Calculated properties

(101)-oriented O2 Sr1 Zn1 surface (Pnma) by r2SCAN => adsorption energy of the undissociated H2 molecule with the r²SCAN meta-GGA -0.10 eV
K2ZnZrSe4 (Fddd) by r²SCAN+rVV10 => cell volume per atom 30.4 Å³ per atom
As2 Sb4 Se3 (C2/m) by r²SCAN+rVV10 => ρ 5.83 g/cm³, energy relative to competing phases 76 meV/atom, cohesive energy 2.91 eV atom⁻¹
Hf1 O4 Sn1 (Pnc2) by r²SCAN+rVV10 => cell volume per atom 12.0 Å³ per atom
Zr2O3(OH)2 (P21/c) by r2SCAN => r2SCAN electronic dielectric constant 4.24
(112)-oriented Mg5 Mo6 O15 surface (I-4m2) by r2SCAN => specific surface energy 0.95 J/m^2
(10-11)-oriented Ba1 F30 K6 Th6 surface (R-3) by r2SCAN => specific surface energy 0.55 J/m^2
La3 Pb1 S8 Sb4 Se4 (P1) by r²SCAN+rVV10 => bulk modulus B 52 GPa
K6 O12 Si4 Sr1 (C2/m) by PBEsol => formation energy from the elements -2.50 eV atom⁻¹
Zr3Al (P63/mmc) by r2SCAN => bulk modulus B 102 GPa
Ca3 Ga1 (Pnma) by r2SCAN => cell volume per atom 33.4 Å³ per atom
Cs1 N3 O3 Zr4 (P21/m) by r2SCAN => total magnetic moment per atom 0.00 μB/atom
(001)-oriented In1 O10 Ta1 Ti2 Zn2 surface (Pbcm) by r2SCAN => specific surface energy 0.93 J/m^2
(0001)-oriented B2 Ti1 surface (P-3m1) by r2SCAN => WF 6.13 eV [experimental value: B2 Ti1 (P6/mmm): work function 3.95 eV (probably effective work function, thermionic emission)]
Cu6 Ni1 Zn8 (P-3m1) by r2SCAN => ρ 8.59 g/cm³, energy relative to competing phases 18 meV/atom, cohesive energy 2.77 eV atom⁻¹, N(E_F) 0.27 per eV per atom
As3S4Cl (Pmn21) by r2SCAN => cell volume per atom 28.4 Å³ per atom
Hf1 O4 Zr1 (P-1) by r2SCAN => static ε_r 18.7 [experimental value: Hf0.5Zr0.5O2 (alloy, Pca21): static permittivity 33.66 (at 100 kHz, 12 nm ALD ferroelectric film between TiN electrodes, annealed at 500 °C, from butterfly-shaped voltage sweep, capacitance-voltage)]
CoN (F-43m) by r2SCAN => formation energy from the elements 0.11 eV atom⁻¹
(0001)-oriented B2 Ba3 O12 Ti3 surface (P-62m) by r2SCAN => E_vac − E_VBM 4.66 eV
La4 O4 S2 Se1 (Amm2) by r²SCAN+rVV10 => formation energy from the elements -3.18 eV atom⁻¹
Cr2 Mo2 O12 V1 (Pbcn) by r2SCAN (remark: the magnetic order is undecided) => total magnetic moment per atom 0.00 μB/atom
Al2 Ir1 Zn1 (P4/mmm) by r²SCAN+rVV10 => cell volume per atom 14.3 Å³ per atom
LiSc6RuI12 (R-3) by HSE06 => calculated direct band gap 1.16 eV
NaCuAl2Si (P4/nmm) by r2SCAN => total magnetic moment per atom 0.00 μB/atom